PBEsol on HSE06 geometries gives the Ca_Al-Ca_Al complex in wurtzite AlN [P6_3mc] (charge -1, spin 1/2, about Cs symmetry, nucleus: Ca with 5 N at 2.17 to 2.81 Å, part of the defect, 2.27 Å from the atom with the most spin) a quadrupole coupling constant e²qQ/h of ⁴³Ca of -3.50 MHz and a net unpaired spin inside the atomic Voronoi polyhedron of 0.012 electrons.